Calculated properties

Cl-doped amorphous In-Zn-O (one Cl_O, In:Zn = 1:3) by HISS (remark: a learned potential made the glass; not checked against measurements; some of the neutral vacancies are shallow in r2SCAN, and may ionise in a larger cell) → standard deviation over sites of the Fermi level, counted upwards from the conduction band minimum, at which the ion takes two electrons and parts into a neutral O vacancy and a distant ion (charge +1) 0.36 eV